[r2SCAN+rVV10] pristine RuAl (110) facet, surface Ru atom (bonded to H, 6 Al and 4 Ru, and to 2 C of the adsorbate; 0.2 Å above the adsorbate-free surface's top heavy atom; one of 2 alike) beside reacted GaEt3 (split into C2H5Ga (on Al and Ru) and 2 × C2H5 (on Ru)), adsorbate coverage of 1.00 per nm² (remark: other products may be lower): bond length Ru-H = 1.83 Å, shortest bond length Ru-Al = 2.57 Å, longest bond length Ru-Al = 2.74 Å, shortest bond length Ru-Ru = 2.87 Å, longest bond length Ru-Ru = 3.15 Å, shortest bond length Ru-C (to the adsorbate) = 2.20 Å
[r2SCAN+rVV10] bare Ru(0001), surface Ru atom (bonded to H and 9 Ru; level with the adsorbate-free surface's top heavy atom; one of 3 alike) beside reacted W(NtBu)2(NMe2)2 (split into C10H24N3W (on Ru) and C2H6N (on Ru)), coverage 0.63 per nm² (remark: other products may be lower): bond length Ru-H = 2.03 Å, shortest bond length Ru-Ru = 2.55 Å, longest bond length Ru-Ru = 2.75 Å